Calculated properties

Calculations on the reaction CH3* → CH2* + H* (decomposition of an adsorbed fragment; the group's H moves to a surface N atom that is three or more bonds from its site, and its C atom bonds to a surface Ga atom that is two bonds from its site) at two bonded surface atoms (Ga-CH3 and N-H) on otherwise clean GaN(11-20) (1.14 nm² cell) with r2SCAN+rVV10 (remark: a structure isn't fully relaxed) yield a ΔE_ZPE of activation of -0.11 eV. Calculations on the reaction AlMe2(OiPr) → AlMe(OiPr)* + Me* (AlMe2(OiPr) = isopropoxodimethylaluminium) on Cu(111) (clean surface) (surface cell area 0.88 nm²) with RPBE//r2SCAN+rVV10 (remark: not checked against measurements) yield a reaction energy before product desorption, relative to the separated reactants of 0.61 eV. Calculations on the transition state of the gas-phase ligand exchange WCl5 + SiH3N(CH3)2 → W(N(CH3)2)Cl4 + SiH3Cl (via the spin-doublet route) with ωB97X-D3(BJ) yield a breaking W–Cl bond length of 2.51 Å, a Mayer bond order of the scissile tungsten–chlorine bond of 0.53, a breaking Si–N bond length of 2.10 Å, a Mayer bond order of the scissile silicon–nitrogen bond of 0.52, a forming W–N bond length of 2.11 Å and a Mayer's bond order for the nascent tungsten-nitrogen bond of 0.69. Calculations on the reaction [C5H7O2]* + Ru(EtCp)(dmpd) → dmpd* + [C5H7O2]Ru(EtCp)* (Ru(EtCp)(dmpd) = (2,4-dimethylpentadienyl)(ethylcyclopentadienyl)ruthenium) at a full inhibitor layer of acetylacetone (enol) (bound by Hacac → C5H7O2* + ½ H2; 3.4 per nm²), less one molecule per cell, on pristine TiN(100) (in-plane cell area 1.78 nm², pressure of the gas 10 Pa) with transition-state theory on r2SCAN+rVV10 (remark: not checked against measurements; a structure isn't fully relaxed; from a constrained structure, not a true saddle; its electronic state is in doubt; the final products' energy is unknown; with estimated vibrations) yield a log10 of the net turnover frequency in s⁻¹ at 150 °C, neglecting competing reactions of -58.6, a log10 of the net turnover frequency in s⁻¹ at 250 °C, neglecting competing reactions of -47.7 and a log10 of the net turnover frequency in s⁻¹ at 350 °C, neglecting competing reactions of -40.2. Calculations on the surface reaction CHCO_ads → CHC_ads + O_ads on single-crystal Mo(111) with RPBE//rev-vdW-DF2 (remark: not checked against measurements) yield a reaction energy with each species adsorbed separately of -0.86 eV. With r2SCAN+rVV10, we obtain for a freestanding (110)-oriented film of rocksalt ZnO (Fm-3m, 9 cation layers thick) (unpassivated) (remark: not checked against measurements; the k-mesh can miss a band edge) an ionization energy averaged over both surfaces of 5.24 eV, an average electron affinity (EA) of the top and bottom surfaces of 4.76 eV and a theoretical band gap E_g (counting any surface states) of 0.49 eV. Calculations on H atom transfer from adsorbed SiH₂I₂ to the Si-terminated NiSi₂(111) surface, leaving SiHI₂* with RPBE//rev-vdW-DF2 (remark: the reactant is unbound in this method, so this means little) yield a barrier height from the adsorbed reactant to the transition state of 0.76 eV. Calculations on the fcc Cu(111) / bcc Mo(110) junction (sequence from the lowest layer up, 10:8 near-coincidence of surface cells, strains within 0.9%, 6° rotation between one crystal's close-packed rows and the next's) with r²SCAN (remark: an idealized interface) yield a bottom Cu net Bader charge per unit interface area of -2.2 e/nm² and an electrons lost per unit area by the upper Mo (Bader analysis, negative if gained) of 2.2 e/nm². Calculations on Cr on N's site in free-standing monolayer h-BN with HSE (remark: such sites, shapes and spins missed their lab check) yield a total magnetic moment (spin only) in charge state +2 of 5 μB, a distance from Cr to the nearest B atom, charge state q = +2 of 2.40 Å, a Bader charge of Cr for the defect in charge state +2 of 0.81 e, a distance from Cr to the nearest B atom, charge state q = +1 of 2.10 Å, a Bader charge of Cr for the defect in charge state +1 of 0.70 e and a total magnetic moment (spin only) in charge state 0 of 5 μB. Calculations on the reaction O-H* + Ru(EtCp)2 → O-Ru(EtCp)* + EtCpH (Ru(EtCp)2 = bis(ethylcyclopentadienyl)ruthenium) at a full inhibitor layer of butyltrihydroxysilane (bound by Si(nBu)(OH)3 + H* → SiC4H11O2* + H2O; 2.8 per nm²), less one molecule per cell, on OH-terminated amorphous SiO₂ (4.1 OH nm⁻²) (in-plane cell area 1.45 nm², pressure of the gas 10 Pa) with transition-state theory on HSE06-D3(BJ)//r2SCAN+rVV10 (remark: not checked against measurements; an unconfirmed saddle; one patch of a glass that a learned potential made; the slab has a lower form; with estimated vibrations) yield an Arrhenius activation energy for reaction from the adsorbed state (250 °C) of 2.37 eV, a lg(k/s⁻¹) for the reaction starting from the adsorbed state, 250 °C of -11.8, a log10(k_rev/s⁻¹) at 250 °C of 5.9 and a log10 of the reactive sticking probability at 250 °C of -20.5. With LAK + defect scattering theory, we obtain for a Pt-on-Ni substitution (PtNi) in dinickel silicide (Pnma) (Wyckoff 4c site of Ni, shortest interatomic distance 2.29 Å (to Si)) (remark: not checked against measurements) a Tr(Δρ_0)/(3c) (c → 0) of 3.32 μΩ cm per at.%. With PBEsol on rescaled r2SCAN geometries, we obtain for hafnium nitride (Fm-3m) a formation enthalpy of -1.90 eV atom⁻¹. Measurements on it find a formation enthalpy of -88.2 kcal/mol, or -1.91 eV/atom (B1, 298 K). With DD-RSH-CAM, we obtain for a La-on-In substitution (LaIn) in bixbyite indium oxide (Ia-3) (at the 24d position, 6 × O at ⟨d⟩ = 2.19 Å) (remark: a charge may not be stable) a free-to-bound emission linewidth at 300 K (electron capture in charge state +1) of 0.67 eV. Calculations on one cesium atom on an unsupported 1H-WSe₂ monolayer with a pair of selenium vacancies stacked directly above one another in the two faces with HSE06+rVV10 on r2SCAN+rVV10 geometries (remark: the same calculation in r2SCAN+rVV10 missed its lab check) yield an E_b at the lowest-energy site, relative to the free atom (positive = bound) of 2.71 eV, an energy at the penetration transition state, referenced to the free atom of 2.69 eV, a relative energy of the deepest site (zero: adatom on pristine sheet) of -1.29 eV and an energy at the top of the pass-through path measured from the adatom state on the pristine monolayer of 4.10 eV. With PBEsol ΔSCF on HSE06 geometries, we obtain for an O atom (bonded to 2 Si at 1.64 Å with an angle of 131°; 3.1 Å from the defect's centre; 0.9 Å into the amorphous SiO2 from the interface at the Si face (0001) of 4H-SiC) at a regular C-C bond with added H (charge 0; spin moment 1 μB; 1.0 Å into the 4H-SiC from the interface at the Si face (0001) of 4H-SiC) in a stack of model 4 of a 4H-SiC slab with SiO₂-covered polar surfaces (remark: atoms' shifts narrowly missed their lab check; one small model of the interface; the mean of any spin-split line; the passivant doesn't stay bonded at the defect; the named bond stays whole, and another breaks) an O 1s core-level shift relative to the same atom in the defect-free structure of 0.04 eV. Calculations on gaseous Si(OH)(OtBu)2 (name: bis(tert-butoxo)(hydroxo)silicon) with ωB97M-V without VV10//ωB97X-D3(BJ) (remark: not checked against measurements) yield an isotropic static electronic polarizability of 20.8 Å3. With LDA on r2SCAN geometries, we obtain for slip on (110) with slip vector [001] in RuTi (Pm-3m) (remark: not checked against measurements) an unstable SFE with out-of-plane relaxation only of 2183 mJ/m². Calculations on the gas-phase dissociative ionization e⁻ + SnH3Me → SnH3 + CH3⁺ + 2 e⁻ with B2GP-PLYP-D3(BJ)//ωB97X-D3(BJ) (remark: not checked against measurements) yield a thermochemical threshold E_th(0 K) of 12.66 eV. With rev-vdW-DF2, we obtain for the reaction Ta(CH3)3Cl2(g) + 7 SiH4(g) → TaSi2(s) + 3 SiH3CH3(g) + 2 SiH3Cl(g) + 13/2 H2(g) (remark: this method missed its lab check, putting depositions too far uphill) an electronic reaction energy ΔE_r of -3.45 eV, a Gibbs free energy of reaction at 200 °C and 1 bar partial pressure of each gas of -5.24 eV, a Gibbs free energy of reaction at 300 °C and 1 bar partial pressure of each gas of -5.59 eV and a Gibbs free energy of reaction at 400 °C and 1 bar partial pressure of each gas of -5.96 eV. With ωB97M(2)//PBE0-D3(BJ), we obtain for the gas-phase reaction TiCl → Ti + Cl (remark: a ground state's spin is unsure) a ΔH_diss(298 K) of the bond of 416.5 kJ mol⁻¹. Calculations on the surface reaction SiI₂N(C(CH₃)(NCH(CH₃)₂))(CH(CH₃)₂)(ads) → SiIN(C(CH₃)(NCH(CH₃)₂))(CH(CH₃)₂)(ads) + I(ads) on CoSi(100) with Co/Si termination with harmonic transition-state theory on RPBE//rev-vdW-DF2 (remark: close to its periodic image, so may depend on the cell's size; no saddle, as the path falls straight to the products) yield a log10 of the forward rate constant in s⁻¹ at 200 °C of 13.0, a log10 of the forward rate constant in s⁻¹ at 300 °C of 13.1, a log10 of the forward rate constant in s⁻¹ at 400 °C of 13.1 and a common logarithm of the rate constant of the back reaction in s⁻¹ per site, at 300 °C and unit coverages of 5.1. With r²SCAN, we obtain for interstitial H at the coincidence interface of Al-terminated θ-CuAl2(001) with Ti(0001) (1 solute per 1.08 nm², 3:15 surface unit cell match, twist angle 15°, Ti strain 0.1% and -3.6%) (remark: this method missed its lab check; an idealized interface, with no sites tried inside the Ti; the partner has distorted; the host has moments that may be an artifact; the interface was relaxed in a higher electronic state; the conductor would break within itself first) a Rice-Wang change in work of separation per solute atom, solute on the CuAl₂ fracture surface (negative if embrittling) of 0.39 eV and a solute-induced change in the work of separation per unit area, with the solute left on the CuAl₂ fracture surface of 0.06 J/m². Calculations on (cyclopentadienyl)tris(dimethylamido)hafnium adsorbed on a full inhibitor layer of HCOOH (bound by HCOOH + OH* → CHO2* + H2O; 6.7 per nm²) on OH-terminated amorphous HfO₂ (6.7 OH nm⁻²) (in-plane cell area 1.19 nm², pressure of the gas 10 Pa) with transition-state theory on HSE06-D3(BJ)//r2SCAN+rVV10 (remark: not checked against measurements; one patch of a glass that a learned potential made; with estimated vibrations) yield a log10 of the equilibrium fractional coverage by the intact molecule at 250 °C, ignoring reactions of -5.1. With rev-vdW-DF2//r2SCAN+rVV10, we obtain for the etch step Br2(g) → Br (near the surface, with no covalent bond to it) + Br (on its neighbour Si), with none of the surface's bonds parted, where Br isn't free, but shares its unpaired electron with Br, 2.9 Å away (the first reaction of Br2 near the Si-Si back bond of (*Si)2(*SiBr)SiBr) on Si(100)-(2×1), with one Br on each dimer atom (1.18 nm² cell) (remark: not checked against measurements; a structure isn't fully relaxed) an energy of reaction, separated reactants to product of 1.18 eV.